Computed values

According to RPBE on rescaled PBEsol geometries, the solute Au on the (100) surface of Cu (space group Fm-3m) (unreconstructed, with the step along [011], on the vicinal (9 -1 1) surface with terraces 11.4 Å wide, one Au per 7.6 Å of step) (remark: the same calculation in r2SCAN+rVV10 missed its lab check) has a terrace-to-step segregation energy (lowest-energy site on each, positive for enrichment at steps) of 0.07 eV, a change in step energy per unit length on moving Au from the terrace to the step of -9 meV/Å, a dilute-limit Boltzmann estimate of log10(best step site occupancy/best terrace site occupancy) at 25 °C of 1.1, a dilute-limit Boltzmann estimate of log10(best step site occupancy/best terrace site occupancy) at 200 °C of 0.7 and a dilute-limit Boltzmann estimate of log10(best step site occupancy/best terrace site occupancy) at 400 °C of 0.5.